DFT results

| crystal | symmetry | functional | remark | Ea(H₂(g) dissociative adsorption, r2SCAN) [eV] |
|---|---|---|---|---|
| AlZr₂Ge(0 1 0) | P2₁/m | r2SCAN | on (010), with the saddle 0.35 eV below the gas | 0 |
| Cu3Au-type Pd₃Mn(1 1 1) | - | the study of a molecule's splitting in DFT (r2SCAN, on a path from the gas that only a learned potential relaxed) | on (111) | 0 |